Simulation summary

formula	system	method	remark	result
monoclinic P21/c ZrO₂ with 3.12% cation-site Ba doping and 1.56% of O sites vacant for charge compensation	clamped to the polar phase's (001) plane at -1% biaxial strain, in its own lowest orientation, one quasi-random Zr31BaO63 cell	r2SCAN+rVV10	not checked against measurements	tr(ε^S)/3 (static, relative) 19.6; ε⊥ at constant strain (long axis ∥ film normal, twofold axis in the film plane) 16.8; direction-averaged optical permittivity 4.90; lowest principal static dielectric constant at constant strain 16.4; intermediate principal value of the clamped static dielectric tensor 20.9; highest principal component of the static clamped-strain permittivity 21.4
rutile polymorph of TiO₂	(100) film strained 25% of the way to the lattice of RuO2, space group Pnnm, the ideal rutile cell's axes, single domain at 0 K and fixed strain	DFT-LDA	the same calculation in r2SCAN+rVV10 missed its lab check; functionals disagree on whether it's polar; undoped rutile TiO2 comes out much too soft	mean static dielectric constant ε0 393; static out-of-plane permittivity 258; a-axis static dielectric constant 258; static εr along b 243; c-axis static dielectric constant 680
polar orthorhombic (Pca21) HfO2 with Sr on 3.12% of the cation sites and compensating vacancies on 1.56% of the O sites	(001) film at 0% biaxial strain, one quasi-random Hf31SrO63 cell	r2SCAN+rVV10	not checked against measurements	tr(ε^S)/3 (static, relative) 21.0; out-of-plane static dielectric constant at fixed strain 22.0; direction-averaged optical permittivity 4.68; κ along the long axis a (static, fixed strain) 18.9; static dielectric tensor component ε22 at constant strain 22.2; ε33^S (static, polar axis c) 22.0
Mg-doped monoclinic Hf₀.₅Zr₀.₅O₂ (P21/c) with 3.12% of cation sites doped, charge-compensating O vacancies on 1.56% of O sites and uncompensated O vacancies on a further 3.12%	stress-free, one quasi-random Zr16Hf15MgO61 cell	hybrid DFT (HSE06)	not checked against measurements	tr(ε^S)/3 (static, relative) 18.2; direction-averaged optical permittivity 4.69; lowest principal static dielectric constant at constant strain 15.3; intermediate principal value of the clamped static dielectric tensor 18.7; highest principal component of the static clamped-strain permittivity 20.4
monoclinic (P21/c) ZrO2 with Sc on 9.38% of the cation sites and V on 9.38% of the cation sites	stress-free, one quasi-random Zr26Sc3V3O64 cell	r2SCAN+rVV10	-	tr(ε^S)/3 (static, relative) 22.8; lowest principal static dielectric constant at constant strain 17.4; intermediate principal value of the clamped static dielectric tensor 24.1; highest principal component of the static clamped-strain permittivity 26.7
rutile TiO₂ codoped with 2 Ga_Ti and 2 Sb_Ti per 8 f.u.	lowest arrangement found, stress-free, space group Cmmm, the ideal rutile cell's axes a ≤ b, single domain at 0 K and fixed strain	r2SCAN+rVV10 with PBEsol's Born charges and ε∞	this method missed its lab check; undoped rutile TiO2 comes out much too soft	mean static dielectric constant ε0 44.3; a-axis static dielectric constant 25.1; static εr along b 25.1; c-axis static dielectric constant 82.8
rutile TiO₂ supercell (8 formula units) with 1 Sn substituting for Ti	(101) film clamped to the lattice of MoO2, space group P1, the ideal rutile cell's axes, single domain at 0 K and fixed strain	DFT-LDA	the same calculation in r2SCAN+rVV10 missed its lab check; for one orientation of the dopants; the cell is polar, so this may be a frozen ferroelectric's response; undoped rutile TiO2 comes out much too soft	mean static dielectric constant ε0 123; static out-of-plane permittivity 122; a-axis static dielectric constant 104; static εr along b 131; c-axis static dielectric constant 134
rutile-structured TiO₂ with In-for-Ti and F-for-O substitutions (2 and 2, respectively, per 8-f.u. supercell)	lowest arrangement found, stress-free, space group Amm2, the ideal rutile cell's axes a ≤ b, single domain at 0 K and fixed strain	r2SCAN+rVV10 with PBEsol's Born charges and ε∞	this method missed its lab check; undoped rutile TiO2 comes out much too soft	mean static dielectric constant ε0 53.2; a-axis static dielectric constant 60.3; static εr along b 60.3; c-axis static dielectric constant 39.1
monoclinic P21/c ZrO₂ with 3.12% cation-site Zn doping and 1.56% of O sites vacant for charge compensation	clamped to the polar phase's (001) plane at 0% biaxial strain, in its own lowest orientation, one quasi-random Zr31ZnO63 cell	r2SCAN+rVV10	not checked against measurements	tr(ε^S)/3 (static, relative) 19.6; ε⊥ at constant strain (long axis ∥ film normal, twofold axis in the film plane) 16.5; direction-averaged optical permittivity 4.87; lowest principal static dielectric constant at constant strain 16.2; intermediate principal value of the clamped static dielectric tensor 21.0; highest principal component of the static clamped-strain permittivity 21.6
polar orthorhombic (Pca21) Hf0.5Zr0.5O2 with Sc on 6.25% of the cation sites and compensating vacancies on 1.56% of the O sites	(001) film at +2% biaxial strain, one quasi-random Hf15Zr15Sc2O63 cell	r2SCAN+rVV10	not checked against measurements	tr(ε^S)/3 (static, relative) 24.8; out-of-plane static dielectric constant at fixed strain 25.9; direction-averaged optical permittivity 4.84; κ along the long axis a (static, fixed strain) 21.1; static dielectric tensor component ε22 at constant strain 27.5; ε33^S (static, polar axis c) 25.9
monoclinic P21/c Hf₀.₅Zr₀.₅O₂ with 6.25% cation-site Ca doping and 3.12% of O sites vacant for charge compensation	clamped to the polar phase's (001) plane at +2% biaxial strain, in its own lowest orientation, one quasi-random Hf15Zr15Ca2O62 cell	DFT-LDA	not checked against measurements	tr(ε^S)/3 (static, relative) 17.8; static out-of-plane κ at fixed strain, long and twofold axes in the film plane 19.9; direction-averaged optical permittivity 4.97; lowest principal static dielectric constant at constant strain 15.1; intermediate principal value of the clamped static dielectric tensor 18.2; highest principal component of the static clamped-strain permittivity 19.9
monoclinic P21/c HfO₂ with 3.12% cation-site Cd doping and 1.56% of O sites vacant for charge compensation	stress-free, one quasi-random Hf31CdO63 cell	DFT (r2SCAN)	-	tr(ε^S)/3 (static, relative) 17.5; lowest principal static dielectric constant at constant strain 14.6; intermediate principal value of the clamped static dielectric tensor 18.3; highest principal component of the static clamped-strain permittivity 19.5
HfO₂, tetragonal, S.G. P42/nmc, 6.25% of cation sites occupied by Ti	stress-free, one quasi-random Hf30Ti2O64 cell	DFT (r2SCAN)	the same calculation in r2SCAN+rVV10 missed its lab check; the tetragonal cell is distorted, and is tetragonal only on average; the cell is held, and may deform if free	tr(ε^S)/3 (static, relative) 49.1; lowest principal static dielectric constant at constant strain 18.6; intermediate principal value of the clamped static dielectric tensor 59.5; highest principal component of the static clamped-strain permittivity 69.3
rutile TiO2 with 2 Mg for Ti and 4 Ta for Ti in 12 formula units	lowest arrangement found, stress-free, space group Cmmm, the ideal rutile cell's axes a ≤ b, single domain at 0 K and fixed strain	r2SCAN+rVV10 with PBEsol's Born charges and ε∞	this method missed its lab check; undoped rutile TiO2 comes out much too soft	mean static dielectric constant ε0 117; a-axis static dielectric constant 124; static εr along b 124; c-axis static dielectric constant 101
HfO₂:(La,Ta) in the polar Pca2₁ phase, on 3.12% and 3.12% of cation sites respectively	stress-free, one quasi-random Hf30LaTaO64 cell	DFT-LDA	-	tr(ε^S)/3 (static, relative) 21.9; κ along the long axis a (static, fixed strain) 19.7; static dielectric tensor component ε22 at constant strain 24.4; ε33^S (static, polar axis c) 21.8
polar orthorhombic (Pca21) HfO2 with Cr on 18.8% of the cation sites and compensating vacancies on 4.69% of the O sites	stress-free, one quasi-random Hf26Cr6O61 cell	hybrid DFT (HSE06)	-	tr(ε^S)/3 (static, relative) 20.9; κ along the long axis a (static, fixed strain) 18.6; static dielectric tensor component ε22 at constant strain 20.7; ε33^S (static, polar axis c) 23.3